| Compound | Symmetry | Case | Functional | Remark | Result |
|---|---|---|---|---|---|
| Au4InSn2 | Pbam | (010)-oriented surface, 15.6-Å-thick slab | DFT-PBEsol | - | DOS near EF (about ±0.2 eV) 0.330 states/eV per atom |
| MnCr2SnO6 | R3 | Fe_Cr defect (site 2 of 2), 1 out of 8 | SOGGA | doubtful: the moment doesn't fit the electron count, so bands are partly filled on this k-mesh | calculated widest DOS gap near the Fermi level EF 0.297 eV; calculated electronic gap between occupied and empty levels 0.000 eV |
| Ba2Zn2O2SeTe | P3m1 | (11-20)-oriented surface, 8.4-Å-thick slab | r2SCAN+D3(BJ)-ATM | - | ionization potential 4.42 eV |
| Co2PdAl3 | P4/mmm | (110)-oriented surface, 4.0-Å-thick slab | DFT-r2SCAN | - | avg. NN distance rNN 2.498 angstrom; height difference between the highest and lowest nuclei in the film 2.157 angstrom; smallest interatomic separation 2.476 angstrom |
| zinc-blende mercuric selenide | - | Cu_Hg defect, 1 out of 16 | DFT-PBEsol | - | substitution energy E_sub 0.30 eV |
| Nb3WCN3 | P3m1 | (11-20)-oriented surface, 7.3-Å-thick slab | DFT-r2SCAN | - | calculated Eg 0.00 eV |
| Ge4Se3S | Cm | - | r2SCAN+rVV10 | - | density 4.524 g/cm^3; avg. NN distance rNN 2.482 angstrom; average nearest-neighbor distance around S (CN = 3) 2.432 angstrom; average nearest-neighbor distance around Se (CN = 3) 2.543 angstrom |
| ScNi2Ge3 | I4/mmm | (101)-oriented surface, 7.7-Å-thick slab | DFT-r2SCAN | - | DOS near EF (about ±0.2 eV) 0.609 states/eV per atom |